AlB2-type TiB2 in P6/mmm, P substituting for B, 1 in 16
functional: SCAN
density of electronic states g(E) within roughly 0.4 eV on either side of the Fermi level: 0.227 states/eV per atom

PbAg6Mg5 in C2/m, monoclinic
functional: r2SCAN
density of electronic states g(E) within roughly 0.4 eV on either side of the Fermi level: 0.257 states/eV per atom